With r2SCAN meta-GGA, we obtain for the (100) surface of FeNi2 [I4/mmm] (6.3 Å film) an electron work function of 4.22 eV.

Calculations on a (112̄0)-oriented surface of trigonal Ti₂C [R3̄m] (4.6 Å film) with DFT-LDA yield an electron work function of 3.52 eV.

With DFT (PBEsol), we obtain for the (110) surface of TiCu2Al [P4mm] (10.3 Å film) an electron work function of 4.08 eV.

Calculations on a (100)-oriented surface of B₃NP₂ [Imm2] (4.5 Å film) with HSE06 hybrid DFT (remark: doubtful) yield an electron work function of 6.10 eV.